Calculated properties

scalar-relativistic PBE0 predicts that an isolated pair of neutral V and Mn atoms (lowest electronic state found, relative to the separate atoms) (remark: not checked against measurements) has a V(r = 1.1 Å) of 25.45 eV, a V(r = 1.2 Å) of 12.83 eV, a V(r = 1.3 Å) of 6.031 eV, a V(r = 1.4 Å) of 2.737 eV, a V(r = 1.5 Å) of 1.127 eV and a V(r = 1.6 Å) of 0.319 eV.